Q: What does HSE06 (relaxed in HSE06) give for a peroxide-type STH defect (q = +2) in a-InGaZnO4 (low density, 5.24 g cm⁻³) (within a few Å of a VBM O site, initial bond lengths: O–Ga 1.81 Å, O–Zn 1.93 and 1.95 Å) (remark: a learned potential made the glass; not checked against measurements, and a related check on crystals missed; one site in one model)?
A: The effective correlation energy U is -0.48 eV.